Calculated properties

With PBEsol, we obtain for Au1 Bi1 In2 Sn1 (P3m1) ((0001) plane strained biaxially by +3%) (remark: doubtful) an E_strain of 8.020 meV per atom.

Calculations on Co3 Cu2 Ni1 (P4mm) (+1% equibiaxial strain in (001), other strain components zero) with EAM (force field) yield an E_strain of 2.236 meV per atom and a direction-averaged in-plane stress σ_ip (positive for tension) of 3.090 GPa.

With PBEsol, we obtain for In3 Ni2 (P3̄m1) (uniaxial strain ∥ [0001]: +2.4%) (remark: doubtful) an E_strain of 5.185 meV per atom.

Calculations on Cd4 S2 Se1 Te1 (Amm2) ((100) plane strained biaxially by +0.8%) with LDA yield an E_strain of 0.941 meV per atom and a direction-averaged in-plane stress σ_ip (positive for tension) of 0.676 GPa.

Calculations on Hg1 Na4 P2 (R3̄m) (uniaxial strain ∥ [0001]: +0.75%) with PET-OMat-S+D3(BJ) (machine-learned potential) yield an E_strain of 0.311 meV per atom and a uniaxial normal stress (compression negative) of 0.517 GPa.

Calculations on ordered Hg₀.₅Zn₀.₅Se (Cm) (under uniaxial strain of +1.5% in the [112̄0] direction, other dimensions fixed) with BEEF-vdW yield an E_strain of 1.101 meV per atom and a uniaxial normal stress (compression negative) of 0.955 GPa.

With PET-OMAD-S (machine-learned potential), we obtain for delafossite YCuO₂ (R3̄m) ((101̄0) plane strained biaxially by -1.2%) an E_strain of 3.718 meV per atom and a direction-averaged in-plane stress σ_ip (positive for tension) of -3.302 GPa.

Calculations on rock-salt CaO (Fm-3m) (+1.2% uniaxial strain along [110]) with r2SCAN yield an E_strain of 1.198 meV per atom and a uniaxial normal stress (compression negative) of 2.310 GPa.

With PBEsol, we obtain for Ag3 As1 O4 (R3c) (uniaxial strain ∥ [112̄0]: +1%) an E_strain of 0.087 meV per atom and a uniaxial normal stress (compression negative) of 0.279 GPa.

With PBEsol, we obtain for 2H-CuAlO₂ (+2.25% [11̄00]/[0001] shear strain) an E_strain of 0.606 meV per atom and a tangential stress of 0.854 GPa.

With SevenNet-0 (machine-learned potential), we obtain for Bi1 O6 Ru2 (P3̄1m) (+3% equibiaxial strain in (0001), other strain components zero) an E_strain of 21.39 meV per atom and a direction-averaged in-plane stress σ_ip (positive for tension) of 8.829 GPa.

Calculations on Cr1 Pt5 (P4/mmm) ((001) plane strained biaxially by +1%) with PET-OMat-S (machine-learned potential) yield an E_strain of 2.218 meV per atom and a direction-averaged in-plane stress σ_ip (positive for tension) of 2.290 GPa.